Simulation summary

Cs₃KRb₂Au₃I₃ (Cm) | r2SCAN | mean distance d_avg of the 6 nearest atoms from the I site: 3.734 Å